Task: estimate the r2SCAN-D4//ωB97X-D3(BJ) result for gaseous AsH2Et (name: ethylarsine).
Answer: ionization energy (adiabatic) 8.72 eV

Task: estimate the ωB97M-V//ωB97X-D3(BJ) result for gaseous Ru(CNMe)⁺ (quartet, cation of: (methyl isocyanide)ruthenium) (remark: the doublet is spin-contaminated, so the true gap may differ much).
Answer: electronic energy of the doublet relative to the quartet 0.41 eV

Task: estimate the r²SCAN result for an O atom (neighbours Ga at 1.85 Å (which has 4 O), Ga at 1.93 Å (5 O), In at 2.23 Å (5 O); 2.57 Å from the defect) at an O vacancy (charge 0; the missing O was bonded to 1 In, 1 Ga and 1 Zn; nearest metals Zn at 1.7 Å, In at 1.8 Å, Ga at 2.4 Å, Zn at 2.9 Å and In at 3.2 Å) in amorphous InGaZnO_x (In/Ga/Zn molar ratio 2/1/2) (remark: such values missed their lab check; a learned potential made the glass).
Answer: NQCC C_Q for ¹⁷O 4.79 MHz and asymmetry parameter η of the electric field gradient tensor 0.51

Q: What does ωB97M-V/C-PCM//B3LYP-D4 give for HF attack on a Si(NH2)3-NHCH3 cluster representing SiCN with Si–N bond rupture in aqueous medium (associative pathway, 3 additional explicit waters, etchant concentration 1 mol/L) (remark: this method missed its lab check)?
A: The reactant-complex free energy at 25 °C, referenced to the free reactants is -2.8 kJ mol⁻¹, the ΔG‡(TS1) vs. separated reactants (Si–F formation, 25 °C) is 18.1 kJ mol⁻¹, the ΔGIM relative to the sum of the isolated reactants (adduct intermediate, T = 25 °C) is -39.5 kJ mol⁻¹, the Gibbs energy at 25 °C of the second transition state, where the silicon–nitrogen bond breaks, referenced to infinitely separated reactants is -23.7 kJ mol⁻¹ and the relative free energy of the product complex (PC) at 25 °C, with the sum of the isolated reactants set to zero is -91.3 kJ mol⁻¹.

Task: estimate the PBE0-D3(BJ) result for gaseous YCl3(CO).
Answer: coordination bond length Y-Cl, central atom to ligand 2.443 Å, coordination bond length Y-C, central atom to ligand 2.606 Å, IAO atomic charge at the Y center 1.15 e and Bader partial charge on the Y centre 2.13 e

Q: What does RPBE//rev-vdW-DF2 give for the reaction NbH3Cp2(g) + 43/12 SiH2I2(g) → NbSi2(s) + 19/12 SiI4(g) + 10/3 CH3CCH(g) + 3 H2(g) + 5/6 HI(g) (remark: this method missed its lab check, putting depositions too far uphill)?
A: The electronic contribution to the reaction energy is 3.46 eV, the thermodynamic driving force as ΔG of reaction at 200 °C, each gas at 1 bar is 0.54 eV, the thermodynamic driving force as ΔG of reaction at 300 °C, each gas at 1 bar is -0.05 eV and the thermodynamic driving force as ΔG of reaction at 400 °C, each gas at 1 bar is -0.64 eV.

Task: estimate the HSE06 ΔSCF on r2SCAN+rVV10 geometries result for a C atom (bonded to 3 H and Al; one of 2 alike) of intact adsorbed AlMe2Cl on Si(100)-2×1 surface saturated with H–Si–Si–NH2 dimers, all oriented the same way within a row (adsorption density 0.85 nm⁻²) (remark: its lab check passed, but had no case like this).
Answer: C 1s core-electron binding energy (CEBE) from the adsorbate-free substrate's vacuum level on a scale anchored to one measured line 287.63 eV

Q: What does HSE give for a C atom (bonded to 1 C at 1.47 Å and 3 Si at 1.79 to 1.82 Å; bonded to the added C; 7.3 Å into the 4H-SiC from the interface) at interstitial C (charge -2; 6.5 Å into the 4H-SiC from the interface) in a stack of SiO2/4H-SiC(11-20) stack (remark: one small model of the interface)?
A: The ground-state intrinsic atomic orbital (IAO) charge on the carbon atom is -0.89 e.

Task: estimate the HSE06 on r2SCAN geometries result for a recoiling C atom in C (space group Fd-3m) (bonded to 4 C, 184-atom cell at 0 K, kicked along [-0.04 -0.73 1], 35° from pointing at a bonded neighbour, on a line that passes 0.4 Å from the C atom 2.5 Å ahead, one trajectory after a recoil of 27.1 eV) (remark: not checked against measurements).
Answer: stored defect energy after relaxation 7.44 eV

Q: What does PBEsol ΔSCF on r2SCAN+rVV10 geometries give for a Si atom (in Cl5Si2; bonded to 3 Cl and Si) of reacted Si2Cl6 (split into Cl5Si2 (on Ni) and Cl (on Al and Ni)) on bare NiAl(110) (coverage 1.08 per nm²) (remark: not checked against measurements; other products may be lower)?
A: The work-function-corrected Si 2p3/2 BE shift (adsorbate-free surface Φ added) relative to Si bonded to 3 Cl and Si in gas-phase Si2Cl6 is -2.14 eV.

Task: estimate the r2SCAN+rVV10 result for polar orthorhombic HfO2 with Te substituting for 6.25% of the cations (relaxed lattice parameters and positions (zero stress), one Hf30Te2O64 SQS, no configurational averaging).
Answer: mean Z* of Te 5.50 e, mean Z* of Hf 5.23 e and mean Z* of O -2.63 e

Q: What does TASK on r2SCAN geometries give for 3C-SiC (space group F-43m) doped with 1.8×10²¹ cm⁻³ Ga occupying 3.7% of the Si sites (neutral dopants on a regular lattice, r2SCAN cell of the dopant-free crystal, SOC off) (remark: not checked against measurements)?
A: The p/NA is 1.

Q: What does transition-state theory on HSE06-D3(BJ)//r2SCAN+rVV10 give for the reaction [C2H3O2]* + HfCl4 → Cl* + [C2H3O2]HfCl3* at a full inhibitor layer of acetic acid (bound by AcOH + OH* → C2H3O2* + H2O; 4.1 per nm²), less one molecule per cell, on amorphous TiO2 surface with an OH density of 4.1 nm⁻² (1.46 nm² surface unit cell, gas-phase pressure of 10 Pa) (remark: not checked against measurements; one patch of a glass that a learned potential made; with estimated vibrations)?
A: The log10(k/s⁻¹) from the adsorbed state at 250 °C is 3.8.

Q: What does RPBE give for As on Si's site in α-MoSi2 (space group I4/mmm) (remark: not checked against measurements)?
A: The lowest eigenvalue of the elastic dipole tensor (positive for lattice expansion) is 1.3 eV, the intermediate eigenvalue of the elastic dipole tensor (positive for lattice expansion) is 4.8 eV and the largest principal value of the elastic dipole tensor (positive for lattice expansion) is 4.8 eV.

Task: estimate the B3LYP-D4/C-PCM result for the third transition state in the aqueous cleavage of the Ge-Si bond of Ge(SiH3)(OH)2-SiH3 (a cluster model of SiGe) by F⁻ (3 further explicit waters, etchant at 1 mol/L, associative path; at this point: H transfer).
Answer: Ge(central)–Si(leaving) bond length 4.091 Å and imaginary frequency magnitude 1123 cm^-1

Task: estimate the HSE06 on r2SCAN+rVV10 geometries result for CaTiO3 crystallizing in the ilmenite structure type (at zero stress) (remark: not checked against measurements; the ilmenite-type cell's phonons weren't tested).
Answer: energy difference ΔE relative to the perovskite structure 175.0 meV per formula unit